Calculated properties

With r2SCAN+rVV10, we obtain for a shorted capacitor of polar (Pca21) Hf0.5Zr0.5O2 (111) between Ru(0001) electrodes (6 cation planes thick, ordered alloy, hcp Ru strained to fit the film, abrupt single-domain model, polarization counted from cubic fluorite, polarized from bottom to top, with one O vacancy just under cation plane 2 from the bottom (by its place in the cubic fluorite), on a site that is threefold in the bulk, one per 45 Å², neutral cell, planes counted from the interface that the polarization points away from) (remark: not checked against measurements; the defect is spread over several sites) a cation–anion polar displacement along the film normal in cation plane 1 of -0.17 Å, a cation–anion polar displacement along the film normal in cation plane 2 of 0.14 Å, a cation–anion polar displacement along the film normal in cation plane 3 of 0.16 Å, a cation–anion polar displacement along the film normal in cation plane 4 of 0.18 Å, a cation–anion polar displacement along the film normal in cation plane 5 of 0.18 Å and a cation–anion polar displacement along the film normal in cation plane 6 of 0.23 Å.

Calculations on one F atom replacing one O atom in amorphous In-Zn oxide (In:Zn atomic ratio 5:1) (former O site (4 × In, originally 2.08, 2.17, 2.28, 2.29 Å), E_F at CB edge, vs. 1/2 F2 and 1/2 O2) with HISS (remark: a learned potential made the glass; not checked against measurements; one site in one model) yield an energy required to form the defect in charge state +1 of -1.16 eV.

With r2SCAN+rVV10, we obtain for one CO molecule in carbon-doped oxide (SiCOH) with one CH3 per Si (amorphous Si22C22O33H66 model) (at rest in the deepest energy well of a single cell, centered 2.43 Å from the closest atom of the undisturbed matrix, with a closest contact of 2.67 Å between O and H) (remark: the glass is a bond-switching model) a harmonic wavenumber ν̃ of the highest-frequency guest mode in a rigid glass matrix of 2190 1/cm, a 2nd highest harmonic frequency of the guest (host atoms fixed) of 110 1/cm, a 3rd highest harmonic frequency from the guest-only partial Hessian of 100 1/cm, a 4th highest harmonic frequency of the guest (host atoms fixed) of 90 1/cm, a 5th highest harmonic frequency of the guest (host atoms fixed) of 70 1/cm and a 6th highest harmonic frequency of the guest (host atoms fixed) of 50 1/cm.

Calculations on a free pair of neutral tantalum and tungsten atoms (lowest-lying state found, measured from the free-atom dissociation limit) with scalar-relativistic r2SCAN (remark: not checked against measurements; lacks spin-orbit coupling, which matters here) yield an E_int at R = 1.8 Å of -1.095 eV and an E_int at R = 2 Å of -3.464 eV.

With hybrid DFT (HSE06), we obtain for V_O defect in the interface region of Si4O5N2 on Si(001) (0.8 Å into the amorphous Si4O5N2 from interface 1, total charge 0, reaction: among the atoms of Si-Si + H2, a step that breaks H-H and forms Si-H and Si-H) (remark: one path at one site in one model; a more direct path may be much lower; not checked against measurements) a forward energy barrier of 0.70 eV and a reverse energy barrier of 2.91 eV.

With DFT-PBEsol, we obtain for the step along [-12-10] on the (10-10) surface of Ru (P63/mmc) (unreconstructed, terrace ending in a close pair of planes, one layer high, from the vicinal (20-21) surface with terraces 8.5 Å wide, second lowest-energy edge termination in PBEsol, whose least coordinated atom is Ru with 6 neighbours, for the Ru atom with 8 neighbours within 3.15 Å) an outward displacement from the bulk position normal to the vicinal surface of -0.11 Å, a mean bond strain with respect to the bulk crystal of -1.3 % and an ε_d − E_F (occupied states only) of -2.63 eV.

With r2SCAN+rVV10, we obtain for an unsupported (001) nanosheet comprising 6 cationic layers of orthorhombic Pca21-HfO2 (polar axis c, with 2 × (O added as a peroxide) on each face per 26 Å² cell, faces named by its polarization as cut) (remark: not checked against measurements; the film left that phase as it relaxed, and what it became depends on the search) a mean bond length of peroxide O bound to 2 cations (at the polarization's negative face) of 2.13 Å and a mean Bader charge of peroxide O bound to 2 cations (at the polarization's negative face) of -0.69 e.

Calculations on the reaction SiHCl3(g) + H* → SiHCl2* + HCl(g) (exchange with a surface group; the two bonds swap partners) at a surface Ge atom next to Ge on H-terminated Si(001)-(2×1) (lateral cell area of 2.36 nm²) with r2SCAN+rVV10 yield a R(Si-Ge) in the transition-state geometry, new bond of 2.79 Å, a R(Cl-H) in the transition-state geometry, new bond of 1.89 Å, a d(Si–Cl) at the TS (bond cleaved) of 2.85 Å, a d(Ge–H) at the TS (bond cleaved) of 1.82 Å and a lower bound on the imaginary frequency of the transition state of 528 1/cm.

Calculations on free-standing GeO2 in the rutile structure (P42/mnm, (001) slab, thickness = 16 cation layers) (adsorbate-free) with r2SCAN+rVV10 (remark: this method missed its lab check) yield a relative change in interlayer spacing from the bulk value for cation layers 1 and 2 (layer 1 at the surface, mean of the two faces) of -26.4 %, a relative change in interlayer spacing from the bulk value for cation layers 2 and 3 (layer 1 at the surface, mean of the two faces) of 17.1 %, a relative change in interlayer spacing from the bulk value for cation layers 3 and 4 (layer 1 at the surface, mean of the two faces) of -8.2 %, a relative change in interlayer spacing from the bulk value for cation layers 4 and 5 (layer 1 at the surface, mean of the two faces) of 4.9 %, a relative change in interlayer spacing from the bulk value for cation layers 5 and 6 (layer 1 at the surface, mean of the two faces) of -2.6 % and a relative change in interlayer spacing from the bulk value for cation layers 6 and 7 (layer 1 at the surface, mean of the two faces) of 1.6 %.

With PBE0-D3(BJ)//ωB97X-D3(BJ), we obtain for the gas-phase ion-pair formation e⁻ + SiMe2(iPr) → SiMe(iPr)⁺ + CH3⁻ + e⁻ (remark: not checked against measurements) a thermochemical threshold E_th(0 K) of 10.19 eV.

With r2SCAN+rVV10, we obtain for the etch step (*Ge)3GeF + HF(g) → (*Ge)2GeF2 + *GeH (HF breaking the Ge-Ge back bond) on Ge(111) with a single fluorine atom chemisorbed on each first-layer germanium atom (1.25 nm² slab model) (remark: a structure isn't fully relaxed) a change in zero-point energy from the separated reactants to the transition state of -0.07 eV, a ZPE correction to the reactant adsorption energy of 0.08 eV and a zero-point energy correction to the reaction energy relative to the separated reactants of 0.01 eV.

With r2SCAN+rVV10, we obtain for the reaction Si2H6(g) + H* → SiH3* + SiH4(g) (exchange with a surface group; the molecule's Si atom gives one of its own H atoms to the leaving group, and takes the surface's) at a surface Si atom that is rebonded to a step on H-terminated Si(001)-(2×1) with rebonded SB steps (lateral cell area of 4.73 nm²) (remark: not checked against measurements) an adsorption energy before reaction, E(adsorbed) − E(separated) of -0.37 eV, an E_rxn (separated products vs. separated reactants) of -0.28 eV, a ΔE_rxn from the separated reactants to the adsorbed products, prior to desorption of -0.49 eV and a desorption energy E_des (gaseous product) of 0.21 eV.